Relaxed structures from a DFT study of Cd on Zn's site at the perfect screw dislocation in ZnTe (F-43m)

They can include metastable forms and reference structures, such as a clean host or a free molecule. Learned potentials proposed many of the starting structures, and made any amorphous part.

The defect in the dipole's cell (CdTe288Zn287, charge +2), relaxed in r2SCAN:
576
Lattice="22.9788 -21.1906 2.1604 22.2197 21.1906 -2.162 0 0 17.2967" pbc="T T T"
Zn 32.451 11.057 -1.06
Te 14.904 10.053 -0.822
Te 29.936 10.216 -0.837
Zn 14.914 7.403 -0.732
Zn 17.398 10.95 -0.665
Zn 27.39 14.605 -0.677
Te 19.925 6.588 -0.562
Te 27.435 6.698 -0.629
Te 22.406 10.153 -0.597
Zn 24.895 11.065 -0.642
Te 17.4 13.602 -0.634
Te 24.892 13.711 -0.574
Zn 22.407 7.506 -0.544
Zn 19.888 14.516 -0.538
Zn 19.945 3.94 -0.386
Te 19.87 17.165 -0.373
Zn 22.35 18.091 -0.359
Te 22.253 20.734 -0.076
Zn 17.644 0.38 0.049
Zn 36.72 0.445 0.028
Zn 25.048 0.491 -0.008
Te 15.204 -0.554 0.144
Zn 22.69 -3.098 0.336
Te 34.274 -0.694 0.269
Te 6.11 3.153 0.336
Te 27.611 -3.977 0.442
Zn 38.865 3.939 0.449
Zn 15.225 -3.168 0.549
Te 36.363 3.015 0.633
Zn 8.561 4.091 0.643
Cd 30.255 -3.099 0.663
Te 8.598 6.713 0.772
Te 32.83 -7.531 0.908
Zn 12.745 -6.663 0.947
Zn 33.743 7.51 0.931
Te 12.737 -4.036 0.959
Zn 11.132 7.467 1.146
Te 11.121 10.119 1.058
Te 33.722 10.149 1.058
Te 10.224 -7.49 1.231
Zn 35.377 -6.865 1.266
Te 35.452 -4.223 1.327
Zn 31.157 4.106 1.311
Te 31.212 6.715 1.263
Zn 13.646 10.907 1.321
Te 13.687 2.941 1.416
Zn 28.664 11.097 1.352
Zn 7.658 -3.082 1.54
Te 16.164 6.528 1.472
Zn 26.157 7.564 1.538
Te 18.651 10.094 1.516
Te 26.167 10.204 1.505
Te 28.667 13.74 1.451
Zn 16.148 14.452 1.526
Zn 16.17 3.865 1.642
Te 23.679 6.643 1.625
Zn 18.653 7.44 1.582
Zn 21.141 11.006 1.568
Te 21.136 13.657 1.623
Zn 23.626 14.569 1.61
Te 5.144 -3.935 1.666
Zn 37.914 -3.22 1.677
Te 28.71 3.189 1.697
Te 21.229 3.068 1.808
Zn 23.693 4.002 1.79
Te 23.596 17.217 1.783
Te 7.41 -0.415 1.972
Te 37.965 -0.565 2.075
Zn 40.403 0.427 2.145
Zn 2.492 0.478 2.079
Zn 28.724 0.578 2.114
Te 18.902 -0.506 2.234
Te 26.317 -0.422 2.186
Zn 13.812 0.311 2.204
Zn 21.348 0.434 2.168
Te 21.638 -18.117 2.441
Zn 24.114 -17.193 2.439
Zn 9.674 0.69 2.447
Te 23.946 -3.976 2.535
Zn 18.957 -3.145 2.531
Zn 4.853 4.041 2.514
Te 24.074 -14.553 2.624
Zn 26.415 -3.067 2.582
Te 40.126 3.036 2.56
Zn 19.07 -13.718 2.688
Zn 26.559 -13.647 2.695
Zn 21.533 -10.176 2.716
Te 21.516 -7.531 2.69
Zn 24.001 -6.626 2.685
Te 16.486 -4.06 2.703
Te 16.57 -14.615 2.806
Te 19.041 -11.078 2.783
Te 26.547 -11.003 2.756
Te 29.037 -7.47 2.827
Zn 16.504 -6.695 2.813
Te 9.867 3.25 2.837
Zn 29.041 -10.121 2.899
Zn 35.091 3.954 2.897
Zn 14.018 -10.195 3.001
Te 31.632 -4.05 2.975
Te 35.008 6.587 3.04
Te 14.005 -7.56 3.075
Zn 31.567 -6.712 3.053
Zn 11.496 -3.089 3.152
Te 34.271 -0.708 3.159
Zn 32.449 11.059 3.263
Zn 8.96 -6.574 3.441
Zn 34.146 -3.411 3.427
Te 11.637 -0.501 3.43
Te 32.5 3.24 3.435
Te 12.396 6.569 3.366
Te 36.635 -7.639 3.469
Zn 12.441 3.915 3.47
Zn 29.915 7.587 3.456
Te 14.896 10.072 3.521
Te 29.933 10.218 3.484
Te 8.967 -3.92 3.626
Zn 14.91 7.418 3.602
Zn 27.393 14.602 3.646
Te 27.43 6.696 3.693
Te 22.409 10.15 3.728
Zn 17.395 10.958 3.668
Zn 24.898 11.062 3.681
Te 17.386 13.611 3.708
Te 39.127 -4.087 3.845
Zn 32.169 0.727 3.752
Te 19.927 6.585 3.764
Zn 22.409 7.503 3.78
Te 24.896 13.708 3.75
Zn 19.877 14.519 3.794
Zn 3.865 -3.067 3.874
Te 17.476 3.003 3.863
Zn 19.945 3.938 3.937
Zn 27.415 4.068 3.851
Zn 41.605 -3.149 3.968
Te 24.966 3.118 3.97
Te 19.845 17.168 3.968
Zn 22.329 18.09 3.974
Te 3.722 -0.423 4.212
Zn 36.701 0.408 4.21
Zn 6.162 0.54 4.194
Te 29.999 -0.457 4.337
Te 41.559 -0.507 4.287
Zn 44.013 0.439 4.289
Zn 25.055 0.486 4.312
Te 22.23 20.732 4.277
Te 22.608 -0.458 4.356
Zn 17.641 0.378 4.371
Te 15.201 -0.555 4.466
Te 25.366 -18.079 4.579
Zn 20.391 -17.227 4.642
Te 20.217 -4.022 4.708
Zn 22.683 -3.099 4.669
Te 6.111 3.156 4.665
Te 20.33 -14.59 4.828
Zn 22.819 -13.68 4.798
Te 27.74 -3.941 4.775
Zn 38.822 3.902 4.774
Te 27.82 -14.512 4.86
Te 22.797 -11.037 4.875
Zn 25.288 -10.135 4.909
Te 25.275 -7.485 4.862
Zn 20.252 -6.666 4.85
Zn 15.224 -3.169 4.873
Zn 15.307 -13.73 5.007
Zn 17.779 -10.21 4.962
Te 17.765 -7.57 4.964
Zn 27.768 -6.602 4.96
Zn 30.246 -3.126 4.968
Te 36.316 2.955 4.952
Zn 8.562 4.097 4.97
Zn 30.306 -13.62 5.071
Te 15.276 -11.092 5.131
Te 30.31 -10.981 5.089
Te 8.601 6.72 5.099
Zn 32.836 -10.197 5.348
Te 32.838 -7.545 5.264
Zn 12.744 -6.663 5.272
Te 12.736 -4.036 5.282
Zn 33.728 7.512 5.256
Te 11.125 10.128 5.393
Te 33.717 10.15 5.38
Zn 11.136 7.474 5.477
Te 10.223 -7.489 5.553
Zn 35.357 -6.748 5.582
Te 35.379 -4.098 5.648
Te 31.199 6.717 5.583
Zn 13.631 10.978 5.647
Te 13.688 2.942 5.74
Zn 31.13 4.106 5.652
Zn 28.664 11.098 5.676
Te 16.167 6.528 5.794
Te 18.655 10.095 5.84
Te 26.169 10.203 5.829
Te 28.669 13.74 5.774
Zn 7.66 -3.082 5.864
Te 23.68 6.64 5.948
Zn 18.656 7.441 5.907
Zn 26.157 7.564 5.862
Zn 21.145 11.005 5.892
Te 21.14 13.655 5.945
Zn 16.121 14.49 5.857
Zn 23.629 14.567 5.932
Te 5.147 -3.938 5.99
Zn 37.867 -3.192 5.991
Te 28.697 3.156 6.006
Zn 16.171 3.864 5.966
Te 21.227 3.066 6.131
Zn 23.691 3.999 6.112
Te 23.598 17.214 6.102
Te 7.414 -0.415 6.297
Te 37.836 -0.557 6.365
Zn 2.473 0.476 6.418
Te 26.311 -0.426 6.507
Zn 13.813 0.311 6.529
Zn 21.343 0.433 6.484
Zn 40.29 0.394 6.456
Zn 28.734 0.545 6.45
Te 18.898 -0.509 6.555
Te 21.641 -18.118 6.772
Zn 24.115 -17.191 6.765
Te 23.971 -3.977 6.848
Zn 9.677 0.693 6.771
Zn 4.851 4.045 6.84
Te 24.077 -14.55 6.95
Zn 18.954 -3.147 6.857
Zn 26.448 -3.068 6.892
Te 40.098 3.02 6.881
Zn 19.057 -13.731 7.012
Zn 26.561 -13.64 7.021
Zn 21.53 -10.18 7.041
Te 21.518 -7.533 7.014
Zn 24.004 -6.626 7.009
Te 16.484 -4.062 7.027
Te 16.556 -14.642 7.128
Te 19.037 -11.087 7.107
Te 26.553 -10.994 7.081
Zn 16.503 -6.696 7.137
Zn 29.047 -10.107 7.224
Te 29.042 -7.455 7.155
Te 31.563 -3.948 7.189
Te 9.87 3.252 7.161
Zn 35.025 3.96 7.244
Zn 14.014 -10.197 7.324
Te 34.202 -0.515 7.294
Te 14.003 -7.562 7.398
Zn 31.552 -6.616 7.356
Te 35.001 6.596 7.358
Zn 11.497 -3.088 7.476
Zn 32.448 11.058 7.589
Zn 34.053 -3.1 7.713
Te 12.401 6.569 7.69
Te 36.593 -7.552 7.802
Zn 8.961 -6.575 7.765
Te 11.639 -0.5 7.756
Te 32.45 3.277 7.777
Zn 12.444 3.915 7.795
Zn 29.915 7.589 7.782
Te 14.899 10.083 7.822
Te 29.932 10.22 7.808
Te 8.969 -3.921 7.949
Zn 14.911 7.426 7.916
Te 27.431 6.69 8.011
Zn 17.396 10.97 7.986
Zn 24.9 11.061 8.005
Te 17.386 13.623 8.018
Zn 27.395 14.601 7.97
Zn 32.176 0.738 8.1
Te 19.93 6.584 8.088
Zn 22.412 7.501 8.104
Te 22.413 10.148 8.052
Te 24.899 13.706 8.073
Zn 19.879 14.524 8.111
Te 39.064 -4.049 8.185
Zn 3.867 -3.07 8.196
Te 17.479 3.002 8.186
Zn 27.413 4.058 8.16
Zn 41.552 -3.139 8.3
Te 24.96 3.116 8.291
Zn 19.948 3.936 8.262
Te 19.846 17.173 8.273
Zn 22.329 18.089 8.288
Te 3.725 -0.426 8.535
Zn 36.393 0.368 8.52
Zn 6.164 0.541 8.517
Te 41.447 -0.5 8.631
Zn 43.927 0.429 8.624
Zn 25.035 0.483 8.624
Te 22.216 20.73 8.58
Te 22.594 -0.462 8.673
Te 29.976 -0.417 8.679
Zn 17.643 0.377 8.695
Te 15.203 -0.555 8.79
Te 25.363 -18.078 8.907
Zn 20.364 -17.238 8.962
Te 20.224 -4.024 9.027
Zn 22.695 -3.102 8.981
Te 6.112 3.156 8.988
Zn 22.811 -13.685 9.121
Te 27.732 -3.936 9.106
Zn 38.801 3.907 9.089
Te 20.321 -14.598 9.15
Te 27.822 -14.507 9.185
Te 22.796 -11.04 9.199
Zn 25.286 -10.135 9.234
Te 25.276 -7.485 9.188
Zn 20.253 -6.667 9.173
Zn 15.221 -3.169 9.197
Zn 30.228 -3.081 9.237
Zn 15.301 -13.733 9.326
Zn 17.777 -10.212 9.285
Te 17.766 -7.572 9.287
Zn 27.767 -6.594 9.287
Te 36.298 2.974 9.269
Zn 8.563 4.099 9.292
Zn 30.309 -13.609 9.396
Te 30.315 -10.966 9.414
Te 8.601 6.722 9.421
Te 15.274 -11.094 9.452
Te 32.824 -7.49 9.567
Zn 12.744 -6.663 9.595
Te 12.735 -4.036 9.606
Zn 33.73 7.513 9.582
Zn 32.834 -10.153 9.665
Te 11.126 10.135 9.701
Te 33.718 10.152 9.705
Zn 11.135 7.48 9.794
Te 10.223 -7.489 9.878
Zn 35.31 -6.603 9.913
Te 31.196 6.738 9.918
Zn 13.635 10.981 9.942
Te 35.265 -3.924 9.986
Zn 31.112 4.13 9.966
Zn 28.666 11.097 10.003
Te 13.69 2.941 10.064
Te 16.169 6.527 10.108
Te 28.67 13.74 10.1
Zn 7.663 -3.083 10.187
Zn 18.657 7.442 10.228
Zn 26.161 7.561 10.182
Te 18.656 10.096 10.156
Te 26.17 10.202 10.153
Zn 21.146 11.006 10.212
Zn 16.124 14.509 10.165
Te 5.15 -3.939 10.311
Zn 37.783 -3.138 10.334
Te 28.68 3.184 10.333
Zn 16.173 3.864 10.287
Te 23.683 6.64 10.273
Te 21.141 13.656 10.262
Zn 23.631 14.566 10.253
Zn 23.694 3.998 10.437
Te 23.601 17.214 10.417
Te 21.23 3.065 10.456
Te 7.419 -0.416 10.617
Te 37.603 -0.504 10.723
Zn 2.463 0.474 10.731
Zn 28.675 0.576 10.744
Te 26.272 -0.422 10.824
Zn 21.345 0.432 10.809
Zn 40.119 0.395 10.798
Te 18.899 -0.508 10.88
Zn 13.816 0.31 10.854
Te 21.618 -18.124 11.093
Zn 24.099 -17.198 11.088
Zn 9.682 0.692 11.09
Te 23.963 -3.978 11.171
Zn 18.954 -3.147 11.173
Zn 26.435 -3.061 11.214
Te 40.074 3.028 11.203
Zn 4.846 4.04 11.161
Te 24.07 -14.555 11.272
Zn 19.052 -13.732 11.334
Zn 26.556 -13.641 11.344
Te 21.517 -7.535 11.338
Zn 24.002 -6.627 11.333
Te 16.484 -4.062 11.348
Te 16.551 -14.637 11.449
Te 19.036 -11.088 11.43
Te 26.553 -10.994 11.405
Zn 21.529 -10.181 11.364
Zn 29.048 -10.101 11.55
Te 29.048 -7.446 11.482
Zn 16.502 -6.696 11.459
Te 31.562 -3.915 11.479
Te 9.87 3.251 11.482
Zn 35.065 3.952 11.537
Zn 14.015 -10.196 11.647
Te 14.004 -7.561 11.721
Zn 31.557 -6.591 11.678
Te 35.005 6.591 11.684
Zn 11.498 -3.089 11.801
Zn 32.451 11.06 11.914
Te 32.484 3.248 12.042
Te 12.399 6.57 12.008
Te 36.604 -7.551 12.069
Zn 8.962 -6.575 12.09
Te 11.642 -0.5 12.08
Zn 12.443 3.916 12.116
Zn 29.917 7.598 12.115
Te 14.9 10.074 12.124
Te 29.933 10.227 12.14
Zn 34.032 -3.081 12.194
Zn 14.912 7.42 12.23
Te 8.97 -3.921 12.274
Te 27.431 6.705 12.341
Zn 17.394 10.967 12.3
Zn 24.9 11.06 12.329
Te 17.39 13.621 12.323
Zn 27.394 14.601 12.295
Te 19.93 6.584 12.41
Zn 22.412 7.502 12.428
Te 22.411 10.149 12.375
Te 24.897 13.707 12.397
Zn 19.882 14.525 12.427
Te 39.08 -4.026 12.472
Zn 3.87 -3.071 12.515
Te 17.48 3.002 12.509
Zn 27.411 4.077 12.491
Zn 41.57 -3.129 12.605
Zn 32.203 0.774 12.613
Te 24.963 3.122 12.622
Zn 19.949 3.937 12.586
Te 19.858 17.175 12.581
Zn 22.342 18.091 12.605
Te 3.726 -0.426 12.845
Zn 6.166 0.538 12.834
Te 41.441 -0.489 12.906
Te 29.931 -0.386 12.935
Zn 43.925 0.434 12.921
Te 22.232 20.735 12.875
Te 22.593 -0.458 13.003
Zn 17.646 0.377 13.02
Zn 36.428 0.363 13.015
Zn 25.034 0.489 12.957
Te 15.206 -0.555 13.115
Te 25.357 -18.081 13.226
Zn 20.349 -17.246 13.284
Te 20.213 -4.024 13.349
Zn 22.678 -3.099 13.297
Te 6.11 3.152 13.308
Zn 22.806 -13.689 13.444
Te 27.722 -3.933 13.429
Te 34.072 -0.709 13.409
Zn 38.82 3.922 13.419
Te 20.315 -14.603 13.473
Te 27.818 -14.512 13.506
Te 22.794 -11.043 13.522
Te 25.276 -7.485 13.512
Zn 20.249 -6.667 13.495
Zn 15.226 -3.169 13.521
Zn 30.199 -3.036 13.492
Zn 15.301 -13.731 13.65
Zn 17.777 -10.211 13.608
Zn 25.285 -10.137 13.557
Te 17.763 -7.571 13.61
Zn 27.767 -6.594 13.611
Te 36.325 2.992 13.598
Zn 8.561 4.091 13.614
Zn 30.305 -13.616 13.719
Te 30.312 -10.975 13.736
Te 8.598 6.713 13.744
Te 15.275 -11.092 13.776
Te 32.843 -7.518 13.877
Zn 12.745 -6.662 13.919
Te 12.738 -4.035 13.931
Zn 33.742 7.511 13.903
Zn 32.834 -10.174 13.981
Te 11.125 10.118 14.025
Te 33.722 10.15 14.03
Zn 11.132 7.466 14.118
Te 10.224 -7.487 14.204
Zn 35.371 -6.759 14.246
Te 31.212 6.716 14.235
Te 35.416 -4.118 14.321
Zn 31.156 4.1 14.256
Zn 13.652 10.905 14.276
Zn 28.664 11.101 14.332
Te 13.688 2.941 14.386
Te 16.165 6.528 14.431
Te 28.668 13.744 14.427
Zn 7.662 -3.084 14.511
Zn 18.653 7.442 14.549
Zn 26.159 7.565 14.513
Te 18.652 10.096 14.476
Te 26.168 10.206 14.481
Zn 21.142 11.007 14.535
Zn 16.15 14.461 14.493
Te 5.148 -3.938 14.635
Zn 16.172 3.865 14.609
Te 23.681 6.643 14.6
Te 21.138 13.658 14.583
Zn 23.629 14.568 14.576
Zn 37.871 -3.179 14.676
Te 28.704 3.205 14.653
Te 23.6 17.217 14.742
Te 21.23 3.068 14.784
Zn 23.695 4.002 14.766
Te 7.416 -0.416 14.94
Zn 2.476 0.476 15.042
Zn 28.692 0.602 15.036
Te 37.795 -0.527 15.093
Zn 21.347 0.434 15.141
Zn 40.264 0.407 15.136
Te 18.901 -0.506 15.208
Te 26.291 -0.413 15.155
Zn 13.815 0.31 15.177
Te 21.619 -18.121 15.411
Zn 24.1 -17.198 15.409
Zn 9.68 0.688 15.414
Te 23.939 -3.979 15.486
Zn 18.957 -3.145 15.502
Zn 26.4 -3.056 15.517
Te 40.105 3.036 15.528
Zn 4.849 4.039 15.483
Te 24.07 -14.556 15.594
Zn 19.058 -13.726 15.658
Zn 26.557 -13.643 15.666
Te 26.554 -10.996 15.728
Zn 21.529 -10.18 15.686
Te 21.512 -7.534 15.66
Zn 23.997 -6.629 15.654
Te 16.486 -4.06 15.675
Te 31.634 -3.945 15.712
Te 16.559 -14.626 15.776
Te 19.037 -11.084 15.753
Te 29.054 -7.448 15.803
Zn 16.504 -6.694 15.784
Te 9.868 3.247 15.807
Zn 35.122 3.967 15.846
Zn 29.049 -10.104 15.872
Zn 14.017 -10.195 15.971
Te 14.005 -7.56 16.046
Zn 31.572 -6.612 15.978
Te 35.02 6.601 16.011
Zn 11.498 -3.09 16.125
Te 12.398 6.564 16.335
Te 36.644 -7.644 16.413
Zn 8.961 -6.574 16.415
Te 11.641 -0.501 16.403
Te 32.535 3.281 16.375
Zn 12.441 3.911 16.441
Zn 29.923 7.583 16.429
Zn 34.12 -3.398 16.479
Te 8.968 -3.919 16.6
Te 39.141 -4.076 16.804
Zn 3.87 -3.068 16.84
Te 17.476 3.006 16.835
Zn 27.424 4.068 16.823
Zn 41.618 -3.143 16.934
Te 24.972 3.122 16.947
Zn 32.242 0.833 16.972
Te 41.551 -0.499 17.23
Te 3.725 -0.423 17.168
Zn 44.009 0.443 17.242
Zn 6.165 0.538 17.158
Te 22.606 -0.457 17.332
Te 29.984 -0.305 17.25
Te 25.36 -18.081 17.547
Zn 20.372 -17.235 17.61
Te 20.22 -4.02 17.678
Te 20.322 -14.596 17.798
Te 27.817 -14.514 17.83
Zn 22.811 -13.689 17.768
Te 22.789 -11.046 17.846
Te 25.256 -7.505 17.834
Zn 20.253 -6.663 17.821
Zn 17.782 -10.205 17.933
Zn 25.278 -10.151 17.88
Te 17.766 -7.567 17.935
Zn 27.744 -6.625 17.926
Zn 15.314 -13.719 17.976
Zn 30.304 -13.624 18.041
Te 15.28 -11.083 18.102
Te 30.309 -10.983 18.059
Zn 32.831 -10.19 18.303
